DFT results

Within harmonic transition-state theory on RPBE//rev-vdW-DF2, the reaction CH3CH(CH3)CH3* → CH3CH(CH2)CH3* + H* on Al/Cu-terminated η2-CuAl(001) (axes b < c < a) (remark: the reactant is unbound in this method, so this means little) is found to have a log10(k_1/s⁻¹), forward step, T = 200 °C of -3.9, a log10(k_1/s⁻¹), forward step, T = 300 °C of -1.1 and a log10(k_1/s⁻¹), forward step, T = 400 °C of 0.8. MoO₂F₂* → MoO₂F* + F* on Mo(110) already carrying 10.7 × 10¹⁴ Si adatoms/cm² (supercell area of 1.12 nm²) was studied in harmonic transition-state theory on r2SCAN+rVV10//rev-vdW-DF2 (remark: the same calculation in rev-vdW-DF2 missed its lab check on clean surfaces' barriers; the surface itself rearranges; an adsorbed state may be short-lived; no saddle, as the path falls straight to the products; may be too fast, as any rise to the separated fragments isn't counted), where its log10(k_1/s⁻¹), forward step, T = 200 °C equals 10.1, its log10(k_1/s⁻¹), forward step, T = 300 °C equals 10.5 and its log10(k_1/s⁻¹), forward step, T = 400 °C equals 10.9. Within harmonic transition-state theory on rev-vdW-DF2, HCHO(ads) → HCO(ads) + H(ads) on the Rh(100) surface (remark: this method missed its lab check on barriers) is found to have a log10(k_1/s⁻¹), forward step, T = 200 °C of 12.7, a log10(k_1/s⁻¹), forward step, T = 300 °C of 12.8, a log10(k_1/s⁻¹), forward step, T = 400 °C of 12.8, a log₁₀(k_−1/s⁻¹), reverse step, per site with θ = 1 for each reacting adsorbate, T = 300 °C of 6.7 and a log10 of the reactive sticking probability at 300 °C of 0.0. the reaction NH3* → NH2* + H* on Ru(10-15) precovered with 2.4 Me-amd per nm² (1.69 nm² cell, Me-amd: N,N'-dimethylacetamidinate) was studied in harmonic transition-state theory on rev-vdW-DF2 (remark: this method missed its lab check on clean surfaces' barriers), where its log10(k_1/s⁻¹), forward step, T = 200 °C equals 3.4, its log10(k_1/s⁻¹), forward step, T = 300 °C equals 5.1, its log10(k_1/s⁻¹), forward step, T = 400 °C equals 6.3 and its log₁₀(k_−1/s⁻¹), reverse step, per site with θ = 1 for each reacting adsorbate, T = 300 °C equals 0.0. Within harmonic transition-state theory on r2SCAN+rVV10//rev-vdW-DF2, the decomposition of Ni(CH₂CHCH₂)₂* to Ni(CH₂CHCH₂)(CH₂CHCH)* + H* over Al/Ni-terminated NiAl(110) in the presence of coadsorbed CH₂CHCH₂ (2.1 nm⁻²) (supercell area of 0.94 nm²) (remark: the same calculation in rev-vdW-DF2 missed its lab check on clean surfaces' barriers; may be too fast, as any rise to the separated fragments isn't counted) is found to have a log10(k_1/s⁻¹), forward step, T = 200 °C of 6.9, a log10(k_1/s⁻¹), forward step, T = 300 °C of 8.2 and a log10(k_1/s⁻¹), forward step, T = 400 °C of 9.1. Within harmonic transition-state theory on r2SCAN+rVV10//rev-vdW-DF2, the reaction cyclo[CH2CH2CHCHCH]* → CpH* + H* on Al/Cu-terminated θ-CuAl2(101) (remark: the same calculation in rev-vdW-DF2 missed its lab check on barriers) is found to have a log10(k_1/s⁻¹), forward step, T = 200 °C of 6.5, a log10(k_1/s⁻¹), forward step, T = 300 °C of 7.7, a log10(k_1/s⁻¹), forward step, T = 400 °C of 8.6 and a log₁₀(k_−1/s⁻¹), reverse step, per site with θ = 1 for each reacting adsorbate, T = 300 °C of 8.9. the reaction Zr(CH3CH(CH2)CH3)Cl3* → Zr(CH3C(CH2)CH3)Cl3* + H* on Al-terminated D023-ZrAl3(110) was studied in harmonic transition-state theory on RPBE//rev-vdW-DF2 (remark: the barrier may be too low, as DFT didn't follow the whole path), where its log10(k_1/s⁻¹), forward step, T = 200 °C equals 9.0, its log10(k_1/s⁻¹), forward step, T = 300 °C equals 9.7, its log10(k_1/s⁻¹), forward step, T = 400 °C equals 10.3 and its log₁₀(k_−1/s⁻¹), reverse step, per site with θ = 1 for each reacting adsorbate, T = 300 °C equals 10.4. the reaction H2O2* → OOH* + H* on Ir(111) precovered with 1.9 (Cp) per nm² (1.61 nm² cell) was studied in harmonic transition-state theory on RPBE//rev-vdW-DF2 (remark: the layer has a lower arrangement that the search missed; the reactant is unbound in this method, so this means little), where its log10(k_1/s⁻¹), forward step, T = 200 °C equals 10.1, its log10(k_1/s⁻¹), forward step, T = 300 °C equals 10.5 and its log10(k_1/s⁻¹), forward step, T = 400 °C equals 10.8. PH₂(ads) → PH(ads) + H(ads) on CoSi₂(110) with mixed Co/Si termination was studied in harmonic transition-state theory on rev-vdW-DF2 (remark: this method missed its lab check on barriers), where its log10(k_1/s⁻¹), forward step, T = 200 °C equals 10.2, its log10(k_1/s⁻¹), forward step, T = 300 °C equals 10.8, its log10(k_1/s⁻¹), forward step, T = 400 °C equals 11.2 and its log₁₀(k_−1/s⁻¹), reverse step, per site with θ = 1 for each reacting adsorbate, T = 300 °C equals 10.0. Within harmonic transition-state theory on r2SCAN+rVV10//rev-vdW-DF2, the dissociation of adsorbed Ni(CH₂CHCH₂)₂ into adsorbed Ni(CH₂CHCH₂)(CH₂CHCH) and H on Ni/Si-terminated NiSi(010) (b < a < c setting) (remark: the same calculation in rev-vdW-DF2 missed its lab check on barriers) is found to have a log10(k_1/s⁻¹), forward step, T = 200 °C of 2.7, a log10(k_1/s⁻¹), forward step, T = 300 °C of 4.6, a log10(k_1/s⁻¹), forward step, T = 400 °C of 6.0, a log₁₀(k_−1/s⁻¹), reverse step, per site with θ = 1 for each reacting adsorbate, T = 300 °C of 2.9 and a log10 of the reactive sticking probability at 300 °C of 0.0. Within harmonic transition-state theory on r2SCAN+rVV10//rev-vdW-DF2, the reaction Ru(C6H6)(chd)* → Ru(chd)* + C6H6* on Al-terminated RuAl(100) precovered with 22.3 Ru per nm² (1.61 nm² cell, chd: 1,3-cyclohexadiene) (remark: the same calculation in rev-vdW-DF2 missed its lab check on clean surfaces' barriers; the surface itself rearranges; may include the slab's own magnetism; an adsorbate's ring lies on the surface, and has nearly left its metal; it may split as it lands; the saddle has no imaginary mode on a rigid slab; the program warned about an electronic state; the search may have missed a lower arrangement of the layer; an earlier saddle may be higher; may be too fast, as any rise to the separated fragments isn't counted) is found to have a log10(k_1/s⁻¹), forward step, T = 200 °C of 9.4, a log10(k_1/s⁻¹), forward step, T = 300 °C of 9.9 and a log10(k_1/s⁻¹), forward step, T = 400 °C of 10.3. the reaction HiPr-amd* → iPr-amd* + H* on Al-terminated Ni2Al3(10-11) (HiPr-amd: N,N'-diisopropylacetamidine, iPr-amd: N,N'-diisopropylacetamidinate) was studied in harmonic transition-state theory on rev-vdW-DF2 (remark: this method missed its lab check on barriers), where its log10(k_1/s⁻¹), forward step, T = 200 °C equals 5.3, its log10(k_1/s⁻¹), forward step, T = 300 °C equals 6.8, its log10(k_1/s⁻¹), forward step, T = 400 °C equals 7.8, its log₁₀(k_−1/s⁻¹), reverse step, per site with θ = 1 for each reacting adsorbate, T = 300 °C equals -1.1 and its log10 of the reactive sticking probability at 300 °C equals 0.0. COH(ads) → CO(ads) + H(ads) on HfN(100) with mixed Hf/N termination was studied in harmonic transition-state theory on optB88-vdW//rev-vdW-DF2 (remark: the same calculation in rev-vdW-DF2 missed its lab check on barriers), where its log10(k_1/s⁻¹), forward step, T = 200 °C equals 5.3, its log10(k_1/s⁻¹), forward step, T = 300 °C equals 6.6, its log10(k_1/s⁻¹), forward step, T = 400 °C equals 7.5 and its log₁₀(k_−1/s⁻¹), reverse step, per site with θ = 1 for each reacting adsorbate, T = 300 °C equals -9.9.